rev-vdW-DF2 gives the band of the antisymmetric deformation of CH3 bonded to C (2 modes per cell) at the reacting site after the step O-MoCl4* + BEt3 → O-MoEtCl3* + BEt2Cl (earlier: MoCl5 binds at O-H and loses Cl as HCl) on hydroxylated (101) face of α-cristobalite SiO2 with 4.9 OH nm⁻² present as single silanols (slab model with a cell area of 1.6 nm²) (remark: such values missed their lab check in r2SCAN+rVV10; the product may have lower forms) a harmonic band position averaged over modes with intensities as weights of 1425 cm-1.